First-principles data

At the r2SCAN+U level, Mn<sub>4</sub>NCl<sub>5</sub> (I-4) shows an average volume per atom of 25.8 Å3/atom.